Simulation summary

Calculations on an O atom (neighbours In at 2.03 Å (which has 4 O), In at 2.15 Å (5 O), In at 2.26 Å (6 O); 2.08 Å from the defect) at an O vacancy holding one H (charge 0; as H on metal; the missing O was bonded to 3 In and 1 Zn; nearest metals Zn at 2.1 Å, In at 2.1 Å, In at 2.2 Å, In at 2.4 Å and In at 3.4 Å) in amorphous In-Zn mixed oxide with a molar In-to-Zn ratio of 5:1 with r2SCAN (remark: not checked against measurements; a learned potential made the glass; it may ionize in a larger cell; this form is never the stable one in HSE06) yield a ¹⁷O isotropic hyperfine coupling constant of -37.8 MHz, a principal ¹⁷O hyperfine coupling constant of smallest magnitude of -24.1 MHz, a ¹⁷O hyperfine coupling Ayy (intermediate-magnitude principal value) of -24.3 MHz and a ¹⁷O hyperfine principal value (largest in magnitude) of -65.1 MHz.

With LAK on r2SCAN geometries, we obtain for an O atom (neighbours Ga at 1.87 Å (which has 4 O), Ga at 1.89 Å (3 O), Ga at 2.00 Å (4 O); 2.84 Å from the defect) at an O vacancy (charge +1; the missing O was bonded to 3 Ga; nearest metals Ga at 1.7 Å, Ga at 1.9 Å, Ga at 2.6 Å, Zn at 3.4 Å and Ga at 3.4 Å) in In-Ga-Zn oxide (amorphous, 1:4:1 metal atomic ratio) (remark: not checked against measurements; a learned potential made the glass; this form is never the stable one in HSE06) a ¹⁷O isotropic hyperfine coupling constant of -66.0 MHz, a principal ¹⁷O hyperfine coupling constant of smallest magnitude of -48.0 MHz, a ¹⁷O hyperfine coupling Ayy (intermediate-magnitude principal value) of -49.0 MHz and a ¹⁷O hyperfine principal value (largest in magnitude) of -101 MHz.

Calculations on an O atom (neighbours Ga at 1.84 Å (which has 3 O), Ga at 1.90 Å (4 O), Ga at 1.92 Å (4 O); 2.83 Å from the defect) at an O vacancy (charge +1; the missing O was bonded to 3 Ga; nearest metals Ga at 1.8 Å, Ga at 1.9 Å, Ga at 2.1 Å, Zn at 2.7 Å and Ga at 3.6 Å) in In-Ga-Zn oxide (amorphous, 1:2:1 metal atomic ratio) with r2SCAN (remark: not checked against measurements; a learned potential made the glass; this form is never the stable one in HSE06) yield a ¹⁷O isotropic hyperfine coupling constant of -58.1 MHz, a principal ¹⁷O hyperfine coupling constant of smallest magnitude of -46.1 MHz, a ¹⁷O hyperfine coupling Ayy (intermediate-magnitude principal value) of -46.5 MHz and a ¹⁷O hyperfine principal value (largest in magnitude) of -81.6 MHz.

With LAK on r2SCAN geometries, we obtain for an O atom (neighbours Ga at 1.82 Å (which has 3 O), Zn at 1.89 Å (4 O), In at 2.18 Å (6 O); 3.0 Å from the defect) at an O vacancy holding one H (charge 0; as H on metal; the missing O was bonded to 1 In, 1 Ga and 2 Zn; nearest metals Ga at 1.8 Å, Zn at 2.1 Å, In at 2.4 Å, Zn at 2.5 Å and Ga at 3.5 Å) in amorphous InGaZnO4 (cooled at 3 K/ps) (remark: not checked against measurements; a learned potential made the glass; it may ionize in a larger cell; this form is never the stable one in HSE06) a ¹⁷O isotropic hyperfine coupling constant of -48.0 MHz, a principal ¹⁷O hyperfine coupling constant of smallest magnitude of -35.9 MHz, a ¹⁷O hyperfine coupling Ayy (intermediate-magnitude principal value) of -36.2 MHz and a ¹⁷O hyperfine principal value (largest in magnitude) of -72.0 MHz.

With HSE06 on r2SCAN geometries, we obtain for an O atom (neighbours Ga at 1.93 Å (which has 5 O), Ga at 1.97 Å (4 O), Ga at 1.99 Å (5 O); 2.79 Å from the defect) at an O vacancy (charge +1; the missing O was bonded to 3 Ga; nearest metals Ga at 1.7 Å, Ga at 1.9 Å, Ga at 2.5 Å, Ga at 3.0 Å and Ga at 3.5 Å) in amorphous Ga2O3 (remark: not checked against measurements; a learned potential made the glass; this form is never the stable one in HSE06) a ¹⁷O isotropic hyperfine coupling constant of -45.9 MHz, a principal ¹⁷O hyperfine coupling constant of smallest magnitude of -35.5 MHz, a ¹⁷O hyperfine coupling Ayy (intermediate-magnitude principal value) of -35.6 MHz and a ¹⁷O hyperfine principal value (largest in magnitude) of -66.7 MHz.

Calculations on an O atom (neighbours Zn at 1.88 Å (which has 3 O), In at 2.06 Å (4 O), In at 2.13 Å (6 O); 2.95 Å from the defect) at an O vacancy (charge +1; the missing O was bonded to 1 In, 1 Ga and 1 Zn; nearest metals Zn at 1.8 Å, In at 1.9 Å, Ga at 2.4 Å, Zn at 3.0 Å and In at 3.3 Å) in In-Ga-Zn oxide (amorphous, 2:1:2 metal atomic ratio) with LAK on r2SCAN geometries (remark: not checked against measurements; a learned potential made the glass; this form is never the stable one in HSE06) yield a ¹⁷O isotropic hyperfine coupling constant of -68.0 MHz, a principal ¹⁷O hyperfine coupling constant of smallest magnitude of -50.0 MHz, a ¹⁷O hyperfine coupling Ayy (intermediate-magnitude principal value) of -51.0 MHz and a ¹⁷O hyperfine principal value (largest in magnitude) of -102 MHz.

Calculations on an O atom (neighbours Zn at 2.05 Å (which has 4 O), In at 2.12 Å (5 O), In at 2.12 Å (6 O), Zn at 2.16 Å (5 O); 2.39 Å from the defect) at an O vacancy holding two H (charge +1; as two H on metals; the missing O was bonded to 2 In and 2 Zn; nearest metals Zn at 1.9 Å, In at 2.1 Å, In at 2.3 Å, Zn at 3.0 Å and Zn at 3.4 Å) in amorphous In-Zn mixed oxide with a molar In-to-Zn ratio of 1:2 with r2SCAN (remark: a learned potential made the glass; this form is never the stable one in HSE06) yield a ¹⁷O isotropic hyperfine coupling constant of -29.0 MHz, a principal ¹⁷O hyperfine coupling constant of smallest magnitude of -12.5 MHz, a ¹⁷O hyperfine coupling Ayy (intermediate-magnitude principal value) of -12.6 MHz and a ¹⁷O hyperfine principal value (largest in magnitude) of -61.8 MHz.

With HSE06 on r2SCAN geometries, we obtain for an O atom (neighbours Ga at 1.78 Å (which has 3 O), Ga at 1.85 Å (4 O), Zn at 2.10 Å (5 O); 3.04 Å from the defect) at an O vacancy (charge +1; the missing O was bonded to 1 Ga and 3 Zn; nearest metals Ga at 1.8 Å, Zn at 1.9 Å, Zn at 2.1 Å, Zn at 2.6 Å and Ga at 3.1 Å) in In-Ga-Zn oxide (amorphous, 1:3:6 metal atomic ratio) (remark: not checked against measurements; a learned potential made the glass; this form is never the stable one in HSE06) a ¹⁷O isotropic hyperfine coupling constant of -24.5 MHz, a principal ¹⁷O hyperfine coupling constant of smallest magnitude of -14.5 MHz, a ¹⁷O hyperfine coupling Ayy (intermediate-magnitude principal value) of -15.0 MHz and a ¹⁷O hyperfine principal value (largest in magnitude) of -44.0 MHz.